First-principles data

When Cs₂Li₂TiTe₄ (C222, No. 21) is calculated with DD-RSH-CAM, the computed direct band gap is 3.006 eV. We ran r²SCAN+SOC on Ta₅Si (Cmmm, No. 65) and found that its near-Fermi-level density of states (DOS, window half-width ≈ 0.2 eV) is 0.649 states/eV per atom. We ran GGA-PBEsol on wurtzite BeS (P63mc) (at 1.5 GPa) and found that its V/N is 14.0 Å³/atom. We ran r2SCAN meta-GGA on La₂PdZnAs₂O₂ (P4̄m2, No. 115) (+1.6% [100] uniaxial strain) and found that its near-Fermi-level density of states (DOS, window half-width ≈ 0.2 eV) is 0.442 states/eV per atom. When RbCsMgBr₂Cl₂ (I4mm, No. 107) is calculated with GGA-PBEsol, the bulk modulus K is 19 GPa. We ran rev-vdW-DF2 on Al₂BiSe (R3̄m, No. 166) and found that its minimum optical phonon frequency ω_min at the Γ point (imaginary modes negative) is 55.90 cm⁻¹. We ran PET-OMAD-S (machine-learned potential) on BeGePAs (I2₁2₁2₁, No. 24) and found that its bulk modulus K is 78 GPa. We ran AK13 on Zn₅NiO₆ (C2/m, No. 12) and found that its total magnetic moment per atom is 0.17 μ_B/atom.